First-principles data

H-passivated Si0.5Ge0.5(100)-2×1 (1 H/dimer atom) at an added O coverage of 19.6 atoms nm⁻², periodic surface cell, 1.23 nm² in area by r2SCAN+rVV10 (remark: a rebuilt layer, which a real surface needn't reach; from a provisional projection; one random arrangement of the alloy) => mean back-bond ICOHP before the modification step for surface silicon that takes up 3 added O (only bonds to germanium and silicon that remain intact) -5.45 eV, average ICOHP of intact back bonds to Ge and Si after modification, for surface Si bonded to 3 added O -6.30 eV